Computed values

zinc scandium nitride (Zn3ScN3) (P63/mmc) by DFT-r2SCAN => magnetic moment 0.0 μB/atom
Au4MoTe4 (P21/m) by r²SCAN+rVV10 => magnetic moment 0.0 μB/atom